{"compound": "m-HfO2", "system": "S_O–Nb_Hf complex, charge -1, spin 1, on the O site with 3 Hf at a mean 2.08 Å, about C1 symmetry, nucleus: O with 2 Hf at 2.02 to 2.05 Å and 1 Nb at 2.16 Å, 2.16 Å from the atom with the most spin", "method": "DFT-HSE06", "¹⁷O A-tensor eigenvalue of smallest magnitude [MHz]": -0.99, "¹⁷O A-tensor eigenvalue of intermediate magnitude [MHz]": 2.26, "oxygen-17 hyperfine interaction tensor eigenvalue farthest from zero [MHz]": 4.72, "core spin-polarisation contribution to A_iso(¹⁷O) [MHz]": 0.85}
{"compound": "theta-Al2O3", "space_group": "C2/m", "system": "interstitial H next to interstitial H, charge -1, spin 1/2, about C1 symmetry, nucleus: O with 4 Al at 1.83 to 2.01 Å, 2.24 Å from the atom with the most spin", "method": "DFT-HSE06", "remark": "this charge is never the stable one", "¹⁷O A-tensor eigenvalue of smallest magnitude [MHz]": -20.9, "¹⁷O A-tensor eigenvalue of intermediate magnitude [MHz]": -21.0, "oxygen-17 hyperfine interaction tensor eigenvalue farthest from zero [MHz]": -36.8, "core spin-polarisation contribution to A_iso(¹⁷O) [MHz]": 3.64}